Simulation summary

Compound  Space group  System  Functional  Remark  Ionization energy [eV]
Sb₂SeTe₂  No. 160  2D form, 1 layer  r2SCAN+D3(BJ)  doubtful  5.61
ordered W₀.₅Mo₀.₅Te₂  No. 51  2D form, 1 layer  rev-vdW-DF2  -  5.00
ordered Cs₀.₅Na₀.₅F (11-20)  No. 166  3.8 Å film  PBE  -  5.68
TaVO₅ (0 1 0)  No. 11  9.3 Å film  PBEsol  -  6.38
Ga₃PAs₂ (0 1 0)  No. 44  11.8 Å film  LDA  -  5.02
Ga₂AlAsSb₂ (1 0 0)  No. 44  8.6 Å film  PBE  -  4.70
MgZn₂O₃ (1 0 0)  No. 36  14.6 Å film  PBEsol  -  6.41
t-hafnium dioxide (1 0 0)  -  7.1 Å film  LDA  -  6.03